Formula  Symmetry  System  Functional  Remark  Result
WOCl4* → WCl4* + O* on the Si-terminated tetragonal WSi2(112) surface with 4.8 CH3/nm² preadsorbed  -  supercell area of 1.24 nm²  r²SCAN+rVV10//rev-vdW-DF2  the same calculation in rev-vdW-DF2 missed its lab check on clean surfaces' barriers; the clean surface was searched harder than the layer; it binds differently on the clean surface  difference in gas-referenced transition-state energy between the covered and clean surfaces (covered − clean) 1.76 eV
short-circuited CoSi2(001)/Hf0.5Zr0.5O2(001)/CoSi2(001) capacitor with a ferroelectric Pca2_1 film and Si-terminated electrodes  -  8 cation planes thick, ordered alloy, fluorite-type CoSi2 strained to fit the film, abrupt single-domain model, polarization counted from cubic fluorite, with 1/2 O added for each outermost cation at its top interface, polarized toward the top interface  HSE06 band edges on the r²SCAN+rVV10 line-up  this method missed its lab check; the electrode is strained by up to 5.1%  electron SBH at the interface on the tail side of the polarization vector 1.89 eV; φ_Bn at the interface where P points from the film into the electrode 1.46 eV; Φ_p (P pointing away from the interface) 3.86 eV; hole barrier height for polarization directed toward the interface 4.28 eV
diffusion of the pair of substitutional Mn and a vacancy on Ni sites along the Σ5 (310)[001] symmetric tilt grain boundary in CsCl-type NiAl  -  -  PBEsol  not checked against measurements; a lower path may exist  energy barrier to migration along [001] 1.73 eV; energy barrier to migration along [1-30] 3.73 eV; minimum migration barrier over directions, relative to the bulk value -0.97 eV; migration barrier in the easiest direction minus the bulk's, plus the segregation energy -1.55 eV
SiH3CH3* → SiH2CH3* + H* on Si-terminated Mo3Si(110) with 17.7 Si/nm² preadsorbed  -  supercell area of 1.35 nm²  harmonic transition-state theory on optB88-vdW//rev-vdW-DF2  the same calculation in rev-vdW-DF2 missed its lab check on clean surfaces' barriers; the search may have missed a lower arrangement of the layer  log10(k_f/s⁻¹) at 200 °C 3.6; log10(k_f/s⁻¹) at 300 °C 4.9; log10(k_f/s⁻¹) at 400 °C 5.9; log10 of the reaction probability per gas-surface collision at 300 °C -5.8
a-In–Ga–Zn–O with cation ratio In:Ga:Zn = 2:1:3  -  O atom (neighbours Zn at 1.89 Å (which has 3 O), Ga at 1.90 Å (5 O), In at 2.12 Å (6 O)), quenched sample no. 7, free of defects, convolved with a 1 eV broadening function, energies calibrated on the observed peak of ZnO  LAK with a full core hole on r²SCAN geometries  not checked against measurements; a learned potential made the glass  O K-edge σ_abs at peak 1 of 4 1.10 Mb; maximum cross-section σ_max of O K-edge absorption peak 2 of 4 0.63 Mb; O K-edge absorption cross section at the 3rd of 4 peaks 0.78 Mb; photoabsorption cross-section σ at O K-edge peak 4 of 4 0.37 Mb
gaseous GaC6H16NO in the saturated vapor over solid Ga2(C2H6NO)2(Et)4 (C2H6NO has SMILES NCC[O-])  -  hypothetical P21/c molecular crystal with 2 formula units in the primitive cell, packing taken from the Al analog  PBE0-D4//rev-vdW-DF2  the same calculation in rev-vdW-DF2 missed its lab check on differences between like compounds; melting and decomposition are ignored; this method overstates metal-organics' vapor pressures, on average over tenfold; the molecule's bonding changes as it leaves the crystal  mol. frac. at temp. where VP is 1 Torr 0.063
wurtzite AlN  P63mc  P on N's site, net spin 0 μB at charge +2 and 1 μB at charge +1, in a metastable form at charge +2  HSE06  -  charge-state transition level (+2/+1) referenced to the VBM 0.55 eV; charge-state transition level (+2/+1) under the CBM 5.05 eV
hydroxylated wurtzite ZnO(0001), with 5.6 bridging OH per nm²  -  N atom (in C6H16NSi; bonded to 2 C and Si) of reacted SiH3(NiPr2) (split into C6H16NSi (on O) and H (on Zn)), coverage 0.92 per nm²  r²SCAN ΔSCF on r²SCAN+rVV10 geometries  not checked against measurements; the slab has an unscreened polarization field; other products may be lower  N 1s core-level shift with respect to gaseous SiH3(NiPr2) (its N bound to 2 C and Si) -2.04 eV; nitrogen 1s initial-state core-level shift relative to N bonded to 2 C and Si in gaseous SiH3(NiPr2) -0.95 eV; relaxation part of the N 1s core-level binding-energy shift relative to N with 2 C and Si neighbors in isolated gas-phase SiH3(NiPr2) -1.09 eV
zinc-blende InP  F-43m, No. 216  substitutional Se on the P site paired with an In-site vacancy, charge -1, spin 1/2, about Cs symmetry, nucleus: P with 4 In at 2.56 to 2.57 Å, 4.05 Å from the atom with the most spin  r²SCAN on HSE06 geometries  -  Voronoi atomic spin population ρ 0.041 electrons
near-interface V_Ga at SiO2/GaN(1-100)  -  0.6 Å deep in GaN from interface 2, site coordinated by 3 N and 1 O  HSE06  one site in one model; a metastable level; includes a wider rearrangement of the stack; the carrier is trapped on other atoms nearby; not converged with the cell's size; this method missed its lab check; includes rebonding  defect transition level above the valence band of GaN for charge +2 → +1, without lattice relaxation after the transition 1.89 eV; relaxation energy after the vertical transition from charge +2 to +1 1.25 eV; defect transition level above the valence band of GaN for charge +1 → +2, without lattice relaxation after the transition -0.17 eV; relaxation energy after the vertical transition from charge +1 to +2 0.80 eV; mass-weighted displacement ΔQ between charge states +2 and +1 5.2 amu^½ Å
amorphous In-Ga-Zn oxide (In:Ga:Zn = 1:3:6)  -  Zn atom (bonded to 4 O; 3.77 Å from the defect) at an O vacancy holding one H (charge +1; as H on metal; the missing O was bonded to 1 Ga and 2 Zn; nearest metals Zn at 1.8 Å, Ga at 1.8 Å, Ga at 2.8 Å, Zn at 2.9 Å and Zn at 3.4 Å)  r²SCAN  such values missed their lab check; a learned potential made the glass  QCC C_Q for Zn-67 -18.5 MHz; η (EFG) 0.31
the aqueous oxidation of the Si-Si bond of SiF3-SiH2CH3 (a cluster model of carbon-doped silicon) by peracetic acid  -  3 further explicit waters, etchant at 1 mol/L, multistep oxidation  PBE0-D3(BJ)/SMD//B3LYP-D4  this method missed its lab check  Gibbs free energy of the reactant complex relative to the separated reactants at 25 °C 29.3 kJ mol⁻¹; Gibbs free energy of the first transition state (Si-O bond formation and H transfer) relative to the separated reactants at 25 °C 39.9 kJ mol⁻¹; free energy ΔG of the reaction intermediate referenced to infinitely separated reactants (adduct, 25 °C) 32.8 kJ mol⁻¹; Gibbs energy at 25 °C of the second activated complex (formation of Si–O, scission of Si–Si and O–O, transfer of hydrogen) taking the separated reactants as zero 44.2 kJ mol⁻¹; Gibbs free energy of the product complex relative to the separated reactants at 25 °C -506.3 kJ mol⁻¹
O vacancy with added OH near the interface of nitrided SiO2 on the polar faces of 4H-SiC  -  interface 1, 4H-SiC(0001) (Si face) against nitrided a-SiO2, site 0.9 Å into the SiO2  HSE06  one site in one model; a metastable level; a lower structure may be missing; this method missed its lab check  Fermi level above the 4H-SiC VBM at which charge states 0 and -1 have equal formation energy 2.87 eV
isolated Al adatom on Cu(100) under 3% biaxial tensile strain  -  -  r²SCAN+rVV10  not checked against measurements  E_a for hopping along the fast-diffusion direction 0.607 eV; exchange diffusion barrier with a surface atom 0.468 eV
the aqueous cleavage of the Si-Si bond of SiH(SiH3)F-SiH3 (a cluster model of silicon) by NH2O⁻  -  3 further explicit waters, etchant at 1 mol/L, associative path  ωB97M-V/C-PCM//B3LYP-D4  this method missed its lab check  Gibbs free energy of the reactant complex relative to the separated reactants at 25 °C 23.4 kJ mol⁻¹; ΔG(INT1, adduct) at 25 °C relative to separated reactants -46.2 kJ mol⁻¹; Gibbs free energy of the second intermediate (bond cleaved, new group on the central atom) relative to the separated reactants at 25 °C 0.4 kJ mol⁻¹; Gibbs free energy of TS3 (Si-O bond formation) relative to the separated reactants at 25 °C 3.8 kJ mol⁻¹; G_rel of intermediate 3 (bond cleaved, new substituent on the central atom, 25 °C, zero at isolated reactants) 2.0 kJ mol⁻¹; Gibbs free energy of the product complex relative to the separated reactants at 25 °C -145.5 kJ mol⁻¹
polar orthorhombic (Pca21) ZrO2 with Zn on 3.12% of the cation sites and compensating vacancies on 1.56% of the O sites  -  (001) film at -2% biaxial strain, one quasi-random Zr31ZnO63 cell, uniform polarization reversal with oxygen crossing the cation planes, through Pbcm  HSE06 on r²SCAN+rVV10 geometries  -  theoretical energy band gap (at the transition state) 4.91 eV